First-principles data

Task: estimate the GGA-PBEsol result for Cd₄Pb₄Se₂Te₃S₃ in Pm.
Answer: volumetric mass density 7.087 g/cm^3, nearest-neighbor distance averaged over all atoms 2.728 Å, unit-cell parameter a 7.364 Å, b-axis lattice constant 4.262 Å, unit-cell edge length c 14.52 Å and cell angle beta (conventional cell) 99.91 deg

Q: What does r2SCAN meta-GGA give for molybdenum rhenium iridium germanide (MoReIrGe) in F4̄3m?
A: The volumetric mass density is 15.38 g/cm^3, the nearest-neighbor distance averaged over all atoms is 2.677 Å, the unit-cell parameter a is 6.182 Å and the Re-site bond length averaged over the 8 nearest neighbours is 2.677 Å.